DFT results

r²SCAN gives Ag2 Cd1 Ge1 Te4 in I-42m a D<sub>calc</sub> of 5.862 g cm⁻³, an average distance from each atom to its closest neighbor of 2.693 Å, a cell parameter a of 6.361 Å, a unit cell dimension c of 12.76 Å and an average distance from Ag to its 4 nearest neighbors of 2.768 Å.
r²SCAN gives B19 NbPt a D<sub>calc</sub> of 14.74 g cm⁻³, an average distance from each atom to its closest neighbor of 2.789 Å, a cell parameter a of 4.625 Å, a unit cell dimension b of 2.789 Å, a unit cell dimension c of 5.031 Å and an average nearest-neighbor distance at the 12-coordinate Nb site of 2.845 Å.